crystal & symmetry & system & experimental value & theory & remark & result \\
\hline
Ru2CoPtSi8 & R-3m & - & - & GGA-PBE & - & ρ_calc 6.341 g cm⁻³; avg. NN distance r_NN 2.391 Å; cell length a 3.900 Å; c 40.59 Å; ⟨d⟩ from the Pt site to its 8 NNs 2.519 Å \\
trigonal PtP2 & No. 164 & - & - & r2SCAN+rVV10 & doubtful & avg. Fermi velocity v_F 9.832 10⁵ m/s \\
wurtzite AlP & - & under 1 GPa pressure & AlP (sphalerite, F-43m) at ambient pressure: electronic permittivity 7.5 (derived from refractive index measurements) & r2SCAN+D3(BJ) & - & lowest zone-center optical phonon frequency (negative if imaginary) 108.4 cm-1; mean electronic dielectric constant ε_∞ 7.369 \\
orthorhombic Ru3MoZr2Si3 & No. 38 & - & - & r2SCAN meta-GGA & - & cell length a 3.721 Å; b-axis length 10.98 Å; c 6.697 Å; ρ_calc 8.082 g cm⁻³; avg. NN distance r_NN 2.528 Å; shortest center-to-vertex distance in the Si coordination polyhedron 2.392 Å \\
SiWO5 & I4mm & at 6 GPa & - & vdW-DF2 & - & V/N 15 Å3/atom \\
Fe4CoPt3 & I4/mmm & - & - & GGA-PBE & - & DOS within ~0.2 eV of E_F 0.832 states/eV per atom; spin polarization near E_F -60.62 %; max. atomic spin moment m_s 2.834 Bohr magnetons \\
NaTi2CSb & P4/mmm & - & - & GGA-PBEsol & - & formation energy from the elements -0.2 eV atom⁻¹ \\
monoclinic Co4Mn3WP4 & No. 6 & +0.75% (100) biaxial strain & - & GGA-PBEsol & - & magnetic moment per atom 0.8 μB per atom \\
rhombohedral Sc2BiTiO6 & No. 155 & - & - & AM05 & - & max. atomic spin moment m_s 0.005 Bohr magnetons \\
tetragonal Ti2CaBaO6 & No. 123 & - & - & GGA-PBEsol & - & m_e* 0.55 m_0 \\
HfSTe & - & sheet & - & RPBE & doubtful & E_vac − E_CBM 4.4 eV \\
orthorhombic WTa & No. 65 & +1.5% [100] uniaxial strain & - & GGA-PBEsol & - & V/N 17 Å3/atom \\